DFT results

Crystal & Case & Functional & Remark & Initial-state Ga 1s binding energy relative to the average for gallium in the defect-free film [eV] & ΔE$_{B}$(Ga 1s, initial state) with respect to the same site in the defect-free cell [eV] \\
\hline
low-density non-crystalline InGaZnO$_{4}$ (mass density 5.53 g/cm³) & Ga atom (bonded to 4 O; 3.53 Å from the defect) at an O vacancy holding one H (charge -1; as H on metal; the missing O was bonded to 1 In and 2 Ga; nearest metals Ga at 1.6 Å, In at 2.3 Å, Ga at 2.6 Å, Zn at 3.5 Å and Ga at 3.5 Å) & DFT (r2SCAN) & not checked against measurements; a learned potential made the glass; metals trap two of the electrons, and in HSE06 such forms are almost never as stable as charge +1; includes a lasting rearrangement of the glass; without the cell's charged background, about 0.2 eV higher per unit of positive charge; with the core hole its sign may differ & -0.27 & 0.03 \\